orthorhombic DyCoAl2 (Cmcm) / DFT (PBEsol) / density 6.768 g/cm³ / mean distance to the nearest neighbour 2.508 Å / lattice constant a 4.032 Å / lattice constant b 9.514 Å / lattice constant c 7.046 Å / mean distance from the Co site to its 9 nearest neighbours 2.603 Å
tetragonal Nb3W4Mo (I4/mmm) / PET-OMAD-S (machine-learned potential) / volume 16.3 Å³/atom
orthorhombic Co3Cu (Pmmn) / DFT (r2SCAN) / net moment 1.37 μB/atom
orthorhombic TiNb5NiPt (Pmm2) / hybrid DFT (HSE06) / volume 16.4 Å³/atom